Simulation summary

Sr3ScCrO6 (R-3c) was studied in r2SCAN+U, where its elastic constant C11 equals 216 GPa, its elastic constant C12 equals 78.4 GPa, its elastic constant C13 equals 52.4 GPa, its elastic constant C33 equals 307 GPa, its elastic constant C44 equals 64.7 GPa and its elastic constant C14 equals 8.7 GPa. Within r2SCAN, Y2Mg3Pd2 (C2/m) is found to have an elastic constant C46 of 2.7 GPa. Within r2SCAN, Mg4IrPdGe2 (P-6m2) is found to have an elastic constant C11 of 217 GPa, an elastic constant C12 of 105 GPa, an elastic constant C13 of 33.1 GPa, an elastic constant C33 of 148 GPa and an elastic constant C44 of 54.1 GPa. Nb3W3Mo2 (Immm) was studied in r2SCAN, where its elastic constant C11 equals 382 GPa, its elastic constant C12 equals 218 GPa, its elastic constant C13 equals 162 GPa, its elastic constant C22 equals 378 GPa, its elastic constant C23 equals 163 GPa and its elastic constant C33 equals 434 GPa. Within r2SCAN+rVV10, C16H30CrO4P2 (P-1) is found to have an elastic constant C45 of 2.3 GPa, an elastic constant C46 of -0.2 GPa and an elastic constant C56 of 0.8 GPa. Within r2SCAN, Sr3Ir4Al4 (I-43m) is found to have an elastic constant C11 of 162 GPa, an elastic constant C12 of 74.2 GPa and an elastic constant C44 of 42.9 GPa. Within r2SCAN, Sc3Ga2Al4 (C2/m) is found to have an elastic constant C44 of 79.1 GPa, an elastic constant C55 of 55.8 GPa, an elastic constant C66 of 76.9 GPa, an elastic constant C15 of -10.9 GPa, an elastic constant C25 of -0.1 GPa and an elastic constant C35 of -22.4 GPa. Within r2SCAN, Sc6AlTe2 (P-62m) is found to have an elastic constant C11 of 129 GPa, an elastic constant C12 of 56.9 GPa, an elastic constant C13 of 45.5 GPa, an elastic constant C33 of 98.8 GPa and an elastic constant C44 of 53.4 GPa. Within r2SCAN, RbInW2O8 (P-3m1) is found to have an elastic constant C11 of 86.2 GPa, an elastic constant C12 of 39.9 GPa, an elastic constant C13 of 13.7 GPa, an elastic constant C33 of 30.8 GPa, an elastic constant C44 of 14.8 GPa and an elastic constant C14 of 3.3 GPa. Within r2SCAN, LaAuGa (Imm2) is found to have an elastic constant C11 of 162 GPa, an elastic constant C12 of 44.5 GPa, an elastic constant C13 of 63.8 GPa, an elastic constant C22 of 108 GPa, an elastic constant C23 of 50.7 GPa and an elastic constant C33 of 131 GPa. Within r2SCAN, SrZnPdF6 (P312) is found to have an elastic constant C11 of 106 GPa, an elastic constant C12 of 68.1 GPa, an elastic constant C13 of 59.7 GPa, an elastic constant C33 of 73.6 GPa, an elastic constant C44 of 34.8 GPa and an elastic constant C15 of -7.8 GPa. lacunar spinel AlV4S8 (F-43m) was studied in r2SCAN, where its elastic constant C11 equals 135 GPa, its elastic constant C12 equals 54.7 GPa and its elastic constant C44 equals 56.3 GPa. Sc4Pd5Pt (C2/m) was studied in r2SCAN, where its elastic constant C44 equals 2.8 GPa, its elastic constant C55 equals 48.9 GPa, its elastic constant C66 equals 37.6 GPa, its elastic constant C15 equals 22.0 GPa, its elastic constant C25 equals -16.6 GPa and its elastic constant C35 equals -20.3 GPa. RuRh2Ge4 (C2/m) was studied in r2SCAN, where its elastic constant C11 equals 218 GPa, its elastic constant C12 equals 92.7 GPa, its elastic constant C13 equals 74.5 GPa, its elastic constant C22 equals 157 GPa, its elastic constant C23 equals 98.1 GPa and its elastic constant C33 equals 266 GPa. Within r2SCAN, Na6IrO6 (R-3) is found to have an elastic constant C11 of 115 GPa, an elastic constant C12 of 30.0 GPa, an elastic constant C13 of 34.6 GPa, an elastic constant C33 of 47.8 GPa, an elastic constant C44 of 46.0 GPa and an elastic constant C14 of 8.4 GPa. NaBi2FeO6 (R3) was studied in r2SCAN+U, where its elastic constant C15 equals 12.5 GPa. Within r2SCAN, Ti4Ta2Nb2Mo (P-1) is found to have an elastic constant C44 of 56.6 GPa, an elastic constant C55 of 48.1 GPa, an elastic constant C66 of 45.5 GPa, an elastic constant C14 of 3.3 GPa, an elastic constant C15 of -1.3 GPa and an elastic constant C16 of -3.3 GPa. Within r2SCAN, MnCoNi4 (Pmmm) is found to have an elastic constant C44 of 141 GPa, an elastic constant C55 of 50.1 GPa and an elastic constant C66 of 135 GPa. Ag2Ga2Bi (I4/mmm) was studied in r2SCAN, where its elastic constant C11 equals 81.2 GPa, its elastic constant C12 equals 73.3 GPa, its elastic constant C13 equals 56.4 GPa, its elastic constant C33 equals 99.9 GPa, its elastic constant C44 equals 26.0 GPa and its elastic constant C66 equals 13.4 GPa. Within r2SCAN+rVV10, Au2InTe3 (Cc) is found to have an elastic constant C44 of 8.5 GPa, an elastic constant C55 of 11.4 GPa, an elastic constant C66 of 14.7 GPa, an elastic constant C15 of 6.6 GPa, an elastic constant C25 of -6.0 GPa and an elastic constant C35 of -0.9 GPa. Within r2SCAN, La2MgPt3Ge4 (P-4m2) is found to have an elastic constant C11 of 183 GPa, an elastic constant C12 of 67.2 GPa, an elastic constant C13 of 96.5 GPa, an elastic constant C33 of 166 GPa, an elastic constant C44 of 59.3 GPa and an elastic constant C66 of 39.6 GPa. Within r2SCAN, Y3BiO7 (P-1) is found to have an elastic constant C11 of 265 GPa, an elastic constant C12 of 106 GPa, an elastic constant C13 of 101 GPa, an elastic constant C22 of 249 GPa, an elastic constant C23 of 95.6 GPa and an elastic constant C33 of 246 GPa. BaCa2ZnO4 (Cmcm) was studied in r2SCAN, where its elastic constant C44 equals 39.4 GPa, its elastic constant C55 equals 58.8 GPa and its elastic constant C66 equals 60.9 GPa. C8H2I3NO4Pb (P3_1) was studied in r2SCAN+rVV10, where its elastic constant C11 equals 60.0 GPa, its elastic constant C12 equals 20.7 GPa, its elastic constant C13 equals 14.8 GPa, its elastic constant C33 equals 26.4 GPa, its elastic constant C44 equals 6.9 GPa and its elastic constant C14 equals 0.0 GPa. Within r2SCAN+rVV10, C12H20N12Na2NiO18 (P-1) is found to have an elastic constant C24 of 21.2 GPa, an elastic constant C25 of 3.3 GPa, an elastic constant C26 of -6.4 GPa, an elastic constant C34 of -1.4 GPa, an elastic constant C35 of 21.0 GPa and an elastic constant C36 of -11.0 GPa. Mn2Co (Imma) was studied in r2SCAN, where its elastic constant C11 equals 163 GPa, its elastic constant C12 equals 88.9 GPa, its elastic constant C13 equals 101 GPa, its elastic constant C22 equals 260 GPa, its elastic constant C23 equals 32.5 GPa and its elastic constant C33 equals 247 GPa. double perovskite Ba2ScTaO6 (Fm-3m) was studied in r2SCAN, where its elastic constant C11 equals 302 GPa, its elastic constant C12 equals 93.7 GPa and its elastic constant C44 equals 102 GPa. FeSbSe (P2_1/c) was studied in r2SCAN, where its elastic constant C46 equals -19.7 GPa. Within r2SCAN+U, LaMgFeSnO6 (Pc) is found to have an elastic constant C46 of 1.6 GPa. Within r2SCAN+rVV10, Pt3Bi4 (C2/m) is found to have an elastic constant C46 of 8.4 GPa. Within r2SCAN, Sr2TeF2 (I4/mmm) is found to have an elastic constant C11 of 107 GPa, an elastic constant C12 of 18.1 GPa, an elastic constant C13 of 31.1 GPa, an elastic constant C33 of 81.8 GPa, an elastic constant C44 of 22.2 GPa and an elastic constant C66 of 22.2 GPa. CaV2Ru3 (P4/mmm) was studied in r2SCAN, where its elastic constant C11 equals 322 GPa, its elastic constant C12 equals 83.9 GPa, its elastic constant C13 equals 90.3 GPa, its elastic constant C33 equals 197 GPa, its elastic constant C44 equals 58.9 GPa and its elastic constant C66 equals 70.7 GPa.